Calculated properties

orthorhombic TiCoSi (titanium cobalt silicide) (space group Pnma), (100) facet, d_slab = 9.2 Å; MACE-MPA-0 (machine-learned potential); surface energy 2.80 J/m²
tetragonal Nb2Cr2CN (110) surface (space group P4mm), d_slab = 8.5 Å; DFT (LDA) (remark: doubtful); density of states within about 0.2 eV of the Fermi level 0.629 states/eV per atom